Simulation summary

Within r2SCAN+rVV10, Pt$_{Ta}$ (site 2 of 2) in Se3 Ta1 (P2$_1$/m, #11) (on 1 of 8 sublattice sites) (remark: doubtful: the result may have an error that comes from the set-up or the analysis) is found to have a ⟨d⟩ from the doped site to its 8 NNs of 2.739 angstrom.

Within DFT-r2SCAN, Sn substituting for In in Ba2SrIn (P4/mmm) (10% Sn) is found to have a ⟨d⟩ from the doped site to its 8 NNs of 3.604 angstrom.

Pd$_{Ta}$ in Ta1 Te4 (C2/c, #15) (on 1 of 6 sublattice sites) was studied in DFT-r2SCAN, where its ⟨d⟩ from the doped site to its 8 NNs equals 2.997 angstrom and its ΔV$_{atom}$/V$_{atom}$ equals 5.027 %.

Cu$_{Cr}$ in Al1 Cr2 Mn3 (P4/mmm, #123) (on 1 of 8 sublattice sites) was studied in DFT-r2SCAN (remark: doubtful: the cells may be in different spin or electronic states, so their differences needn't come from the stated change), where its ⟨d⟩ from the doped site to its 8 NNs equals 2.609 angstrom.

Mo$_{Sr}$ in tetragonal perovskite SrHfO$_3$ (on 1 of 8 sublattice sites) was studied in DFT-r2SCAN (remark: doubtful: the cell's symmetry or starting geometry may have kept it from a lower structure), where its ⟨d⟩ from the doped site to its 8 NNs equals 2.722 angstrom.

Ti$_{Sr}$ in O4 Sn1 Sr2 (Cmce, #64) (on 1 of 8 sublattice sites) was studied in DFT-HSE06, where its ⟨d⟩ from the doped site to its 8 NNs equals 2.314 angstrom and its ΔV$_{atom}$/V$_{atom}$ equals 2.737 %.

Within DFT-HSE06, Rh$_{Hf}$ in hafnon (HfSiO$_4$) (on 1 of 8 sublattice sites) (remark: doubtful: the result may have an error that comes from the set-up or the analysis) is found to have a ⟨d⟩ from the doped site to its 8 NNs of 2.215 angstrom.

Within DFT-HSE06, Co substituting for Bi in tetragonal zircon BiVO4 (I41/amd) (25% Co) (remark: doubtful: the result may have an error that comes from the set-up or the analysis) is found to have a ⟨d⟩ from the doped site to its 8 NNs of 2.447 angstrom.

Within r2SCAN+D3(BJ), a vanadium atom occupying a niobium lattice site in Nb1 Re1 S4 (P$\bar{1}$, #2) (on 1 of 6 sublattice sites) is found to have a ⟨d⟩ from the doped site to its 8 NNs of 2.489 angstrom.

Within DFT-PBEsol, In$_{Co}$ in full-Heusler MnCo$_2$Si (doped with 25% indium) is found to have a ⟨d⟩ from the doped site to its 8 NNs of 2.756 angstrom and a ΔV$_{atom}$/V$_{atom}$ of 18.62 %.

Within DFT-r2SCAN, Mg$_{In}$ in Ca5 In1 (P4/mmm, #123) (on 1 of 4 sublattice sites) is found to have a ⟨d⟩ from the doped site to its 8 NNs of 3.370 angstrom and a ΔV$_{atom}$/V$_{atom}$ of 0.314 %.

Rh$_{Gd}$ in Gd1 O3 Sc1 (Pnma, #62) (on 1 of 8 sublattice sites) was studied in DFT-PBEsol (remark: doubtful: the result may have an error that comes from the set-up or the analysis), where its ⟨d⟩ from the doped site to its 8 NNs equals 2.339 angstrom.